At the r²SCAN+rVV10 level, PtS6F2 (C2/m) (on the lattice of NiS6F2) (remark: without LO-TO splitting) shows an ω_max(Γ) of 556 1/cm.
At the SG4 level, MgCdRh₂N₂ (P4/mmm) shows a volume per atom of 13.4 Å^3/atom.